Calculated properties

At the DFT (r2SCAN) level, a (100) film of MgScHf (about 8 Å thick, with In for the outermost Mg) shows a work function φ of 3.35 eV. According to DFT (PBEsol), the (10-11) surface of Fe4Ni in R-3m (4.2 Å film) has a surface energy per unit area of 2.97 J m-2. At the hybrid DFT (HSE06) level, Sn<sub>5</sub>Cu<sub>6</sub>Au in Pm, No. 6 shows a density of states within about 0.4 eV of the Fermi energy of 0.303 states/eV per atom. According to DFT (r2SCAN), RhIr<sub>3</sub>Mo<sub>8</sub>Nb<sub>4</sub> in Cm, No. 8 has a computed VBM–CBM gap of 0.00 eV. At the DFT (LDA) level, the (100) surface of MoTa in C2/m, No. 12 (4.0 Å film) shows a density of states within about 0.2 eV of the Fermi energy of 1.278 states/eV per atom. At the HSEsol level, the (110) surface of GdCu in Pm-3m (7.3 Å film) shows a density of states within about 0.2 eV of the Fermi energy of 0.726 states/eV per atom, a spin polarization P close to the Fermi level of 9.28 % and a largest on-site spin moment of 7.439 Bohr magnetons. According to DFT (r2SCAN), an Al substitutional on Mg (site 1 of 3) in SnGa<sub>2</sub>Mg<sub>3</sub>O<sub>8</sub> in Cm, No. 8 (1 in 6) has a cell parameter a of 17.05 angstrom, a b-axis length of 3.272 angstrom, a lattice parameter c of 5.639 angstrom, a ⟨d<sub>NN</sub>⟩ (dopant site, 4-fold coordination) of 1.797 angstrom and a per-atom volume change ΔV/V<sub>0</sub> of 0.228 %. At the r2SCAN+D3(BJ) level, a Zn substitutional on In (site 3 of 3) in In<sub>6</sub>As<sub>5</sub>Sb in P-4m2, No. 115 (8.33% Zn) (remark: doubtful) shows a total spin moment m<sub>s</sub> of the cell of 0.286 Bohr magnetons and a largest on-site spin moment of 0.048 Bohr magnetons. According to SG4, a Te substitutional on Se (site 2 of 2) in Zn<sub>2</sub>Cd<sub>2</sub>SSe<sub>3</sub> in Amm2, No. 38 (1 in 12) has a substitution energy E<sub>sub</sub> of 0.61 eV. According to hybrid DFT (HSE06), the neutral Sc self-interstitial in GaSc<sub>2</sub>Y<sub>2</sub>N<sub>5</sub> in R-3m, No. 166 (30-atom cell, from the pure elements) (remark: doubtful: it includes the strain energy of another functional's geometry) has a defect formation enthalpy ΔH<sub>f</sub> of 1.51 eV. According to PET-OMat-S (machine-learned potential), Co2PdAu5Ni6 in C2 has a highest Γ-point phonon frequency of the simulation cell of 250.3 1/cm and a mixing enthalpy with respect to Imm2 CoPd<sub>3</sub>Ni<sub>3</sub> and Imm2 CoAu<sub>3</sub>Ni<sub>3</sub> of -0.357 meV per atom. According to DFT (PBEsol), Zn<sub>2</sub>Cd<sub>3</sub>SeS<sub>4</sub> in Cm, No. 8 has a m<sub>e</sub>* of 0.11 m0. At the hybrid DFT (HSE06) level, the (110) surface of Co<sub>4</sub>WTi<sub>5</sub> in P4/mmm, No. 123 (6.4 Å film) (remark: doubtful: it includes the strain energy of another functional's geometry) shows a surface energy per unit area of 2.21 J m-2. At the DFT (PBEsol) level, neutral Cs on the K site (next to 3 Bi, 3 Cs and 3 Rb) in Bi<sub>2</sub>K<sub>2</sub>Rb<sub>3</sub>Cs in P3m1, No. 156 (32-atom cell) shows a density of states within about 0.4 eV of the Fermi energy of 0.641 states/eV per atom. According to hybrid DFT (HSE06), the (010) surface of In<sub>2</sub>PAs in Pmn2<sub>1</sub>, No. 31 (17.0 Å film) has a computed direct band gap of 1.294 eV. According to DFT (r2SCAN), the (110) surface of CuNiTe in F-43m, No. 216 (8.2 Å film) has a density of states within about 0.2 eV of the Fermi energy of 0.484 states/eV per atom. According to DFT (PBEsol), the (010) surface of Sn<sub>4</sub>InSr in Immm, No. 71 (10.5 Å film) has a surface energy per unit area of 0.70 J m-2. At the DFT (r2SCAN) level, IrCu2Al9 in P4/mmm shows a density of states within about 0.4 eV of the Fermi energy of 0.317 states/eV per atom. At the AM05 level, an As substitutional on Te (site 2 of 3) in Cd<sub>2</sub>Mg<sub>2</sub>SeTe<sub>3</sub> in C2, No. 5 (1 in 12) (remark: doubtful: the moment doesn't fit the electron count, so bands are partly filled on this k-mesh) shows a computed widest DOS gap near the Fermi level E<sub>F</sub> of 0.882 eV and a computed gap between the highest occupied and lowest unoccupied levels of 0.000 eV. According to rVV10, a two-dimensional structure of SnPdSe<sub>4</sub> in C2/m, No. 12 (1 layer) has a cleavage energy of 0.51 J m-2. At the DFT (r2SCAN) level, neutral Ga on the As site (site 2 of 4) in Ga<sub>3</sub>PAs<sub>2</sub> in Pm, No. 6 (24-atom cell) shows an average outward displacement of the defect's nearest neighbors of 0.012 angstrom and a max. displacement of host atoms of 0.048 angstrom. At the PBEsol+D3(BJ) level, a P substitutional on Sb (site 3 of 4) in Bi<sub>2</sub>Sb<sub>4</sub>Se<sub>4</sub>Te<sub>5</sub> in P1, No. 1 (1 in 8) shows a computed gap between the highest occupied and lowest unoccupied levels of 0.165 eV. According to hybrid DFT (HSE06), the (001) surface of Zr2BN in Cmcm (4.8 Å film) (remark: doubtful: it includes the strain energy of another functional's geometry) has a surface energy per unit area of 2.66 J m-2. At the DFT (r2SCAN) level, a neutral Ga vacancy (site 2 of 6) in Ga<sub>6</sub>N<sub>5</sub>As in Cm, No. 8 (24-atom cell, from the pure elements) (remark: doubtful: a label or description may not fit the structure that was computed) shows a defect formation enthalpy ΔH<sub>f</sub> of 2.03 eV.